DFT results

Within HSE06, a neutral Sn-on-Ge antisite (site 2 of 6) in Sn2Ge3 [Cm] (30-atom cell) is found to have a N(E) within ~0.4 eV of EF of 0.032 states/eV per atom. Au_Ir in hexagonal Zr5Ir3 [P63/mcm, No. 193] (16.7% Au) was studied in r2SCAN, where its N(E) within ~0.4 eV of EF equals 0.859 states/eV per atom. Within LDA, monoclinic Ta7MoSi4 [C2, No. 5] (middle pair) is found to have a N(E) within ~0.4 eV of EF of 0.641 states/eV per atom. Cl substituting for Se in Y2CSe [P63/mmc] (1 in 8) was studied in PBEsol, where its N(E) within ~0.4 eV of EF equals 0.155 states/eV per atom.